We ran LDA on 1L-SnSe in the SnS-type phase (relaxed from a polar start) (remark: not checked against measurements; it has no polar well) and found that its lattice constant along the armchair direction is 4.197 Å, its lattice constant along the zigzag direction is 4.198 Å, its thickness from atomic positions (z_max − z_min) is 2.70 Å and its polar displacement of the metal atoms along the armchair direction is 0.003 Å.